Simulation summary

When CaZn2Ga2 in I4/mmm is calculated with r2SCAN meta-GGA, the total magnetic moment per atom is 0.00 μB per atom. When TiH in Fm-3m is calculated with r²SCAN+rVV10, the total magnetic moment per atom is 0.00 μB per atom.